First-principles data

harmonic transition-state theory on optB88-vdW//rev-vdW-DF2 run on CH2CC* + O* → CHCC* + OH* step on the (321) surface of Mo (remark: the same calculation in rev-vdW-DF2 missed its lab check on barriers) finished: log10 of the forward rate constant in s⁻¹ (200 °C, per site at unit coverages) = -2.0, log10 of the forward rate constant in s⁻¹ (300 °C, per site at unit coverages) = 0.6, log10 of the forward rate constant in s⁻¹ (400 °C, per site at unit coverages) = 2.4, log10 of the backward rate constant in s⁻¹ (300 °C, per site at unit coverages) = 2.6
harmonic transition-state theory on r2SCAN+rVV10//rev-vdW-DF2 run on RhCl* dissociation to Rh* and Cl* on the Rh(111) surface (remark: the same calculation in rev-vdW-DF2 missed its lab check on barriers; the slab's lower magnetic state isn't used) finished: log10 of the forward rate constant in s⁻¹ (200 °C) = 10.0, log10 of the forward rate constant in s⁻¹ (300 °C) = 10.4, log10 of the forward rate constant in s⁻¹ (400 °C) = 10.8, log10 of the backward rate constant in s⁻¹ (300 °C, per site at unit coverages) = 10.4
harmonic transition-state theory on RPBE//rev-vdW-DF2 run on reaction Ru(CH3)Cp(CO)2* + H* → RuCp(CO)2* + CH4* on Ru(0001) (remark: the path may rise further; only an estimate, as no saddle converged) finished: log10 of the forward rate constant in s⁻¹ (200 °C, per site at unit coverages) = 1.8, log10 of the forward rate constant in s⁻¹ (300 °C, per site at unit coverages) = 3.9, log10 of the forward rate constant in s⁻¹ (400 °C, per site at unit coverages) = 5.3, log10 of the backward rate constant in s⁻¹ (300 °C, per site at unit coverages) = -10.2
harmonic transition-state theory on rev-vdW-DF2 run on dissociation step *SiF3CH3 → *CH3 + *SiF3 on the (111) facet of Ir (remark: this method missed its lab check on barriers; a much lower path may exist; DFT didn't follow the whole path) finished: log10 of the forward rate constant in s⁻¹ (200 °C) = -0.8, log10 of the forward rate constant in s⁻¹ (300 °C) = 1.3, log10 of the forward rate constant in s⁻¹ (400 °C) = 2.8, log10 of the backward rate constant in s⁻¹ (300 °C, per site at unit coverages) = -4.9, log10 of the reaction probability per collision from the gas (300 °C) = -11.8
harmonic transition-state theory on rev-vdW-DF2 run on the reaction Ti(N(CH3)2)3(Cp)* → Ti(N(CH3)2)2(Cp)* + N(CH3)2* on Si-terminated C54-TiSi2(111) (remark: this method missed its lab check on barriers) finished: log10 of the forward rate constant in s⁻¹ (200 °C) = 5.2, log10 of the forward rate constant in s⁻¹ (300 °C) = 6.5, log10 of the forward rate constant in s⁻¹ (400 °C) = 7.4, log10 of the backward rate constant in s⁻¹ (300 °C, per site at unit coverages) = -0.3, log10 of the reaction probability per collision from the gas (300 °C) = -3.8